1. InPb (P-6m2): r2SCAN volume 29.0 Å³/atom
2. Fe2VSi (Fm-3m): r2SCAN width of the hyperbolic range of photon energy 0.04 eV, chroma C* 4, lightness L* 80, redness a* 0.00, yellowness b* -4, least plasma energy over polarisations 2.24 eV
3. BaSrPt (Pnma), ISPIN = 1: r2SCAN volume 38.1 Å³/atom
4. (NH4)3Si4H8Cl3 (P2), gap: HSE06, wavelength: 589, thickness: 500: r²SCAN+rVV10 with independent particles and HSE06's gap, where absorption reaches 1 per μm photon energy at which absorption reaches 1 per μm 3.93 eV
5. CsLi2TlCl4 (P-4m2): r²SCAN with spin-orbit coupling valley splitting of the valence edge in r2SCAN 16 meV
6. LiBeN (P21/c): r2SCAN electronic permittivity 4.15, lowest optical vibration 236 cm⁻¹, highest vibration at Γ, with the longitudinal shift 1019 cm⁻¹, polar coupling factor 1/ε∞ − 1/ε0 0.128
7. AgF (I-4m2): r2SCAN theoretical least direct gap 0.81 eV; vs lab value: AgF (Fm-3m): smallest direct gap = 4.63 eV (single crystal, direct transition at zone centre)
8. NaCaSb (P63/mmc): r²SCAN+rVV10 energy of formation -0.94 eV/atom
9. CuNbCl6 (P3): r²SCAN+D4 density 3.11 g/cm³
10. Ba3HfS5 (I4/mcm): r²SCAN+rVV10 volume 28.8 Å³/atom
11. KScTe2 (R-3m): r²SCAN with spin-orbit coupling spin splitting at the valence edge in r2SCAN 0.000 meV, Rashba coefficient of the valence edge in r2SCAN 0.00 eV Å, spin splitting at the conduction edge in r2SCAN 0.000 meV, Rashba coefficient of the conduction edge in r2SCAN 0.00 eV Å, valley splitting of the valence edge in r2SCAN 0.000 meV
12. Ti2SnC MAX phase (P63/mmc): PBEsol ratio of the highest to the lowest resistivity by direction 2.28, phonon-limited resistivity at 300 K along the best direction 10.78 μΩ cm, resistivity at 300 K of a square wire 8 nm wide 20.7 μΩ cm, Drude lifetime of the electrons at 300 K 18.1 fs, plasma energy in PBEsol 4.52 eV, phonon-limited resistivity at 77 K by Ziman's formula 1.30 μΩ cm